Computed values

amorphous Al2O3 with 7.2 OH per nm², dicarbonyl(methylcyclopentadienyl)(nitrosyl)molybdenum adsorbed on a full inhibitor layer of aniline (bound by aniline + OH* → C6H6N* + H2O; 4.5 per nm²), 1.11 nm² cell
functional: transition-state theory on optB88-vdW//r²SCAN+rVV10
remark: not checked against measurements; one patch of a glass that a learned potential made; the slab has a lower form; with estimated vibrations
log10 of the rate constant of molecular desorption in s⁻¹ (150 °C): 10.2
log10 of the rate constant of molecular desorption in s⁻¹ (250 °C): 11.7
log10 of the rate constant of molecular desorption in s⁻¹ (350 °C): 12.6

W (110), bare, HfCl4 adsorbed on a full inhibitor layer of pentanenitrile (bound by BuCN → C5H8N* + ½ H2; 2.7 per nm²), in-plane cell area 1.48 nm²
functional: transition-state theory on rev-vdW-DF2//r²SCAN+rVV10
remark: not checked against measurements; it binds more strongly between the inhibitors; rates may be too high at low temperature; with estimated vibrations
log10 of the rate constant of molecular desorption in s⁻¹ (150 °C): 12.5